crystal	symmetry	system	theory	remark	result
ordered Hf0.5Zr0.5O2	Pc	Na interstitial migration, an ordered alloy, path: the lowest for long-range travel along one line, charge +1	DFT (PBEsol)	a rival form or path lies close; not checked against measurements	ΔVm (> 0 if the migration barrier rises under compression) 3.9 Å3; biaxial strain sensitivity of the activation energy for migration, (001) plane, tension positive -150 meV/%; strain derivative of the migration barrier for uniaxial stress along [100] (tensile strain positive) -111 meV/%
hydrogen-terminated silicon (111) with one Si-H bond per top-layer atom	-	etch step (*Si)3Si(NH2) + H2O(g) → (*Si)2Si(NH2)(OH) + *SiH (H2O breaking the Si-Si back bond), in-plane cell area of 1.15 nm²	RPBE//r2SCAN+rVV10	not checked against measurements	reactant adsorption energy (negative if bound) -0.08 eV; reaction energy ΔEr (product relative to isolated reactants) 0.61 eV
hydroxylated ZrO2(-111) in the monoclinic phase, with 4.5 bridging OH/nm²	-	reaction O-H* + Mo(NtBu)2(NMe2)2 → O-Mo(NtBu)2(NMe2)* + HNMe2 (Mo(NtBu)2(NMe2)2 = bis(tert-butylimido)bis(dimethylamido)molybdenum), 10 Pa gas pressure, 1.33 nm² cell	transition-state theory on optB88-vdW//r2SCAN+rVV10	r2SCAN+rVV10 missed its lab check on sticking probabilities; a lower path may exist; includes a rearrangement of the surface	Arrhenius Ea of the reaction from the adsorbed state at 250 °C 0.49 eV; log10 of the first-order rate constant for reaction of the adsorbed species, in s⁻¹, at 250 °C 8.4
t-HfO2 (001) slab in vacuum (P42/nmc, 7 cation layers)	-	hkl relative to a 3.6 Å × 3.6 Å × 5.2 Å cell, unpassivated	HSE06 on r2SCAN+rVV10 geometries	not checked against measurements; the k-mesh can miss a band edge	ionisation potential averaged over the two faces 8.41 eV; mean electron affinity of the two faces 3.05 eV; calculated band gap (counting any surface states) 5.36 eV